DFT results

We ran LAK on r2SCAN geometries on an O atom (bonded to 4 In at 2.09 to 2.39 Å) in am-In2O3 (defect-free, quenched sample 6) (remark: such values missed their lab check; a learned potential made the glass) and found that its quadrupole coupling C_Q of ¹⁷O is -2.36 MHz.